diamond cubic Si, pair made of substitutional gold and interstitial carbon, charge 0, spin 3/2, about Cs symmetry, nucleus: Au with 5 Si at 2.48 to 2.64 Å, part of the defect, 3.57 Å from the atom with the most spin; PBEsol on HSE06 geometries (remark: transition-metal guests' couplings missed their lab check; a state with opposed spins is lower; the ground state is unsure; not a gapped ground state in this method; the orbital term is left out, and may be large); isotropic ¹⁹⁷Au hyperfine coupling a -1.82 MHz; axial ¹⁹⁷Au hyperfine coupling b (A∥ = a + 2b) -4.52 MHz